Computed values

We ran r2SCAN, from the optical spectrum on Na2Sb5O12 (R3) and found that its conduction-electron plasma energy is 0.62 eV.

We ran r2SCAN, from the optical spectrum on HfZr (#187) and found that its conduction-electron plasma energy is 3.94 eV.

We ran r2SCAN+rVV10, from the optical spectrum on Ca₂CuTa₃N₆ (#166) and found that its conduction-electron plasma energy is 4.24 eV.

When CdB₄N₄ (#187) is calculated with r2SCAN, from the optical spectrum, the conduction-electron plasma energy is 3.26 eV.